Simulation summary

crystal & space group & case & functional & shortest distance from Al to the nearest Al [Å] & shortest distance from Al to the nearest Rh [Å] & shortest distance from Rh to the nearest Rh [Å] \\
\hline
RhAl & Pm-3m & randomly placed Rh atoms on Al sites, 2.8 per 100 lattice sites, or 6% of the Al sites & DFT-PBEsol & 2.93 & 2.45 & 2.56 \\